Crystal, Symmetry, Functional, Result
orthorhombic Sr2MgAu2, Immm, DFT-r2SCAN, states at the Fermi level per eV per atom of its element (Sr 4d) 0.52; states at the Fermi level per eV per atom of its element (Au 5d) 0.042
orthorhombic Sr2Ir5Ge4, Fmmm, DFT-r2SCAN, states at the Fermi level per eV per atom of its element (Sr 4d) 0.27; states at the Fermi level per eV per atom of its element (Ir 5d) 0.38; states at the Fermi level per eV per atom of its element (Ge 4s) 0.055; states at the Fermi level per eV per atom of its element (Ge 4p) 0.24
orthorhombic Y3Ga4, Cmcm, DFT-r2SCAN, states at the Fermi level per eV per atom of its element (Y 4d) 0.73; states at the Fermi level per eV per atom of its element (Ga 4s) 0.022; states at the Fermi level per eV per atom of its element (Ga 4p) 0.26
monoclinic Zr3Fe2Si4, C2/m, DFT-r2SCAN, states at the Fermi level per eV per atom of its element (Zr 4d) 0.55; states at the Fermi level per eV per atom of its element (Fe 3d) 0.73; states at the Fermi level per eV per atom of its element (Si 3p) 0.11